Ge(100)-(2×1), with one SH and one H on each dimer, and every SH on the same side of the row, Al atom (in C2H6Al; bonded to 2 C, and to 2 S of the surface) of the adsorbed product of the step S-H* + AlMe3 → S-AlMe2* + CH4, coverage 0.78 per nm²
functional: r²SCAN+rVV10
remark: the product may have lower forms
bond length Al-C: 1.95 Å
shortest bond length Al-S (to the surface): 2.28 Å
longest bond length Al-S (to the surface): 2.50 Å
height above the adsorbate-free surface's top heavy atom: 1.1 Å

GaN(10-10) (clean surface), Al atom (in CH3AlCl; bonded to C and Cl, and to 2 N and Ga of the surface) of reacted AlMe2Cl (split into CH3AlCl (on Ga and N) and CH3 (on Ga)), 1.01 nm⁻² coverage
functional: r²SCAN+rVV10
remark: other products may be lower
bond length Al-C: 1.94 Å
bond length Al-Cl: 2.30 Å
shortest bond length Al-N (to the surface): 1.94 Å
longest bond length Al-N (to the surface): 1.96 Å
bond length Al-Ga (to the surface): 2.54 Å
height above the adsorbate-free surface's top heavy atom: 1.4 Å

adsorbate-free Si(111) (2×2) surface with adatoms and rest atoms, Al atom (in CH3AlCl; bonded to C and Cl, and to 2 Si of the surface) of reacted AlMe2Cl (split into CH3AlCl (on Si) and CH3 (on Si)), 0.65 nm⁻² coverage
functional: r²SCAN+rVV10
remark: the real surface's full reconstruction is left out; other products may be lower
bond length Al-C: 1.95 Å
bond length Al-Cl: 2.46 Å
shortest bond length Al-Si (to the surface): 2.54 Å
longest bond length Al-Si (to the surface): 2.55 Å
height above the adsorbate-free surface's top heavy atom: 0.8 Å